DFT results

CsAu [Pm-3m], -2.4% biaxial strain in the (110) plane by TASK -> mh* (harmonic average over directions) 0.221 m0
cubic gallium monophosphide, at 1.5 gigapascals by GGA-PBE -> mh* (harmonic average over directions) 0.219 m0; vs expt.: GaP (F-43m) at ambient pressure: hole mass 0.5 m_e (298 K)